{"formula": "Cu", "sg": "Fm-3m", "case": "randomly placed Ir atoms on Cu sites, 2.9 per 100 lattice sites", "xc": "LDA on PBEsol geometries", "density of states at the Fermi level [states/(eV atom)]": 0.31}
{"formula": "cubic AlRu", "sg": "Pm-3m", "case": "chemical (antisite) disorder, degree of long-range order 0.91 on a scale from 0 (random) to 1 (ordered), ferromagnetic initial guess", "xc": "r²SCAN on PBEsol geometries", "remark": "this functional tends to overestimate metals' moments", "density of states at the Fermi level [states/(eV atom)]": 0.65, "energy above the perfect crystal [eV/atom]": 0.046}
{"formula": "amorphous Ti45Al30N25 (a-Ti45Al30N25)", "case": "prepared by the melt-quenching technique", "xc": "LDA on PBEsol geometries", "remark": "a learned potential made the glass", "density of states at the Fermi level [states/(eV atom)]": 0.58}
{"formula": "Al3Ti", "sg": "I4/mmm", "case": "free-standing 0.91 nm thick (112) film, D022 structure, 4 atomic layers", "xc": "r2SCAN meta-GGA", "remark": "magnetic here, unlike the bulk, perhaps spuriously; functionals differ widely on its moments", "density of states at the Fermi level [states/(eV atom)]": 0.463}
{"formula": "cubic RuSi", "sg": "Pm-3m", "case": "Cl randomly substituted for Si, 12% of Si sites, equivalent to 6.1 per 100 total lattice sites", "xc": "r²SCAN on PBEsol geometries", "density of states at the Fermi level [states/(eV atom)]": 0.29}
{"formula": "orthorhombic HfSi2", "sg": "Cmcm", "case": "freestanding 1.7 nm thick membrane with (010) surface orientation, made, 11-atomic-layer slab, Si-terminated on both sides, unrelaxed spacing of 2.10 Å to the subsurface Hf layer", "xc": "RPBE on rescaled r²SCAN geometries", "density of states at the Fermi level [states/(eV atom)]": 0.386}
{"formula": "Al3Ir", "sg": "P63/mmc", "case": "free-standing 0.83 nm thick (10-10) film, 7 atomic layers, both faces Al-terminated", "xc": "r2SCAN meta-GGA", "density of states at the Fermi level [states/(eV atom)]": 0.203}
{"formula": "hexagonal Si2Ta", "sg": "P6_222", "case": "freestanding 0.43 nm thick membrane with (10-11) surface orientation, made, 11 atomic layers, symmetric Si termination, as-cut d_12 = 0.67 Å to the subsurface Si layer", "xc": "PBEsol on rescaled r²SCAN geometries", "remark": "functionals differ widely on its moments", "density of states at the Fermi level [states/(eV atom)]": 0.891}